Calculations on cubic Fe₄MnV [No. 216] (using the VMoFe₄ cell parameters) with r2SCAN (remark: doubtful) yield a density of states within about 0.2 eV of the Fermi energy of 0.482 states/eV per atom, a spin polarization near EF of -46.57 %, a polycrystalline shear modulus in the Voigt-Reuss-Hill approximation of 98.19 GPa, a VRH Young's modulus of 242.2 GPa, an elastic modulus C11 of 267.8 GPa and an elastic modulus C12 of 93.15 GPa.